[r²SCAN0] rutile FeF2: magnetic moment = 0.00 μ_B/atom [measured: FeF2 (amorphous): saturation moment per atom 1.3 μB (film, approximate; saturated at high field, below 21 K, magnetization)]
[r²SCAN+rVV10] rhombohedral TiMoN2 (R-3m): DOS near EF (about ±0.2 eV) = 0.510 states/eV per atom, average electron speed at the Fermi level = 5.537 10⁵ m/s
[PBE] tetragonal GdY2O4Cl (P4/mmm), at a pressure of 3 GPa: magnetic moment = 0.88 μ_B/atom
[rSCAN] monoclinic Rh2CuAl5 (Pm): DOS near EF (about ±0.2 eV) = 0.260 states/eV per atom
[PBE0@PBE] Na2SO (P31m), -2% biaxial strain in the (0001) plane: computed energy band gap = 3.09 eV
[PBEsol] oldhamite (CaS): density = 2.672 g/cm3, mean nearest-neighbour distance = 2.820 Å, lattice parameter a = 5.639 Å, mean bond length between the S site and its 6 nearest neighbours = 2.820 Å [measured: density 2.58 g/cm³ (oldhamite, cubic), a = 5.69 Å (cubic)]
[SevenNet-l3i5 (machine-learned potential)] monoclinic Al3PAsSb (Cm): formation enthalpy = -0.40 eV per atom
[PBE] PbSnBi2 (R3m): DOS near EF (about ±0.2 eV) = 0.602 states/eV per atom, average electron speed at the Fermi level = 9.049 10⁵ m/s